Simulation summary

compound; space group; method; result
Ca3Ga4Ge2; P-62m, hexagonal; r2SCAN; average interband ε₂ between 800 and 2500 nm 28
ScNpZrO6; P42nm, tetragonal; r2SCAN; ΔE_f -3.56 eV per atom